Computed values

formula; symmetry; case; theory; computed direct band gap [eV]
Zn2CdS2Se; Imm2, no. 44; -; GLLB-SC; 2.238
scrutinyite (lead dioxide); -; (100)-oriented surface, 5.1 Å thick film; DFT (PBE); 0.487